Calculated properties

Within rev-vdW-DF2, the dissociation of adsorbed CH$_{2}$CH(O)CCH into adsorbed CHCCH(CH)O and H on Ir(100) (remark: this method missed its lab check) is found to have an activation energy from the adsorbed reactant of 0.43 eV.
Within optB88-vdW//rev-vdW-DF2, the reaction Al(N(CH3)2)I* → AlI* + N(CH3)2* on Al/Cu-terminated θ-CuAl2(101) (remark: the same calculation in rev-vdW-DF2 missed its lab check) is found to have an activation energy from the adsorbed reactant of 0.69 eV.
the reaction Ni(EtCp)* → Ni(cyclo[C(CHCH3)CHCHCHCH])* + H* on Al-terminated NiAl(100) was studied in r²SCAN+rVV10//rev-vdW-DF2 (remark: the same calculation in rev-vdW-DF2 missed its lab check), where its activation energy from the adsorbed reactant equals 0.95 eV.
Within rev-vdW-DF2, the reaction MoCp(CO)2(NO)* → Mo(CO)2(NO)* + (Cp)* on Mo(321) precovered with 10.8 H per nm² (1.67 nm² cell) (remark: this method missed its lab check on clean surfaces' barriers; an adsorbed state may be short-lived; the barrier may be far too high, as the path may not begin at the reactant's lowest pose; only an estimate, as no saddle converged) is found to have an activation energy from the adsorbed reactant of 2.76 eV.
Within r²SCAN+rVV10//rev-vdW-DF2, the reaction Rh(C2H4)2(Cp)* → Rh(C2H4)2* + (Cp)* on Rh(211) precovered with 7.3 CO per nm² (1.78 nm² cell) (remark: the same calculation in rev-vdW-DF2 missed its lab check on clean surfaces' barriers; an adsorbate's ring lies on the surface, and has nearly left its metal; an adsorbed state may be short-lived; only an estimate, as no saddle converged; the slab's lower magnetic state isn't used; the top lies below the separated reactants or products) is found to have an activation energy from the adsorbed reactant of -0.06 eV.
Within RPBE//rev-vdW-DF2, *CH$_{3}$CH(CH$_{2}$)NCCH$_{3}$ → *CH$_{3}$C(CH$_{2}$)NCCH$_{3}$ + *H on the Co/Si-terminated CoSi$_{2}$(110) facet is found to have an activation energy from the adsorbed reactant of 1.15 eV.
AlH(CH$_{2}$CHCH$_{2}$)* → AlH* + CH$_{2}$CHCH$_{2}$* on Al-terminated Ni$_{2}$Al$_{3}$(10-11) was studied in optB88-vdW//rev-vdW-DF2 (remark: the same calculation in rev-vdW-DF2 missed its lab check; the saddle has no imaginary mode on a rigid slab; the barrier may be too low, as DFT didn't follow the whole path; the barrier may be far too high, as the path may not begin at the reactant's lowest pose), where its activation energy from the adsorbed reactant equals 0.68 eV.
Within optB88-vdW//rev-vdW-DF2, the reaction CH3OH* → CH2OH* + H* on Ru(0001) precovered with 5.9 CO per nm² (1.02 nm² cell) (remark: the same calculation in rev-vdW-DF2 missed its lab check on clean surfaces' barriers) is found to have an activation energy from the adsorbed reactant of 0.91 eV, an activation barrier for the back reaction starting from separately adsorbed products of 0.78 eV and a ΔΔE_TS (covered − clean, each vs. gas phase) of -0.15 eV.
Within RPBE//rev-vdW-DF2, the reaction HfCp2(NH)Cl* → HfCp2Cl* + NH* on Hf/N-terminated HfN(100) (remark: a lower path, on which other bonds change too, may exist; the barrier may be too low, as DFT didn't follow the whole path; the barrier may be far too high, as the path may not begin at the reactant's lowest pose) is found to have an activation energy from the adsorbed reactant of 1.65 eV.
Within RPBE//rev-vdW-DF2, MoO$_{2}$Br$_{2}$(ads) → MoOBr$_{2}$(ads) + O(ads) on MoSi$_{2}$(112) (tetragonal, Si termination, Br precoverage 6.5 nm⁻²) (1.24 nm² cell) (remark: the surface itself rearranges; it may split as it lands; the layer has a lower arrangement that the search missed; the saddle has no imaginary mode on a rigid slab; the reactant is unbound in this method, so this means little) is found to have an activation energy from the adsorbed reactant of 1.02 eV.
the reaction Ru(acac)2(CO)* → Ru(acac)(CO)* + acac* on Al/Ru-terminated RuAl(110) (acac: acetylacetonate) was studied in rev-vdW-DF2 (remark: this method missed its lab check), where its activation energy from the adsorbed reactant equals 0.26 eV.
Within rev-vdW-DF2, H loss from adsorbed SiHCl$_{3}$ to give SiCl$_{3}$* and H* on the Ni/Si termination of NiSi(111) after preadsorption of 1.7 CH$_{2}$CHCH$_{2}$/nm² (1.16 nm² cell) (remark: this method missed its lab check on clean surfaces' barriers) is found to have an activation energy from the adsorbed reactant of 0.17 eV and a ΔΔE_TS (covered − clean, each vs. gas phase) of -0.16 eV.
Within RPBE//rev-vdW-DF2, the reaction AlH(Cp)* → Al(Cp)* + H* on Al-terminated D023-ZrAl3(110) is found to have an activation energy from the adsorbed reactant of 0.09 eV.
Within RPBE//rev-vdW-DF2, the reaction Sc(acac)3* → Sc(CH3C(O)CHC(CH2)O)(acac)2* + H* on Al/Sc-terminated Al3Sc(111) precovered with 10.3 Sc per nm² (2.03 nm² cell, acac: acetylacetonate) (remark: the surface itself rearranges; it may split as it lands) is found to have an activation energy from the adsorbed reactant of 0.70 eV.
the reaction CNH* → NH* + C* on Al/Cu-terminated η2-CuAl(001) (axes b < c < a) was studied in r²SCAN+rVV10//rev-vdW-DF2 (remark: the same calculation in rev-vdW-DF2 missed its lab check; the surface itself rearranges), where its activation energy from the adsorbed reactant equals 1.31 eV.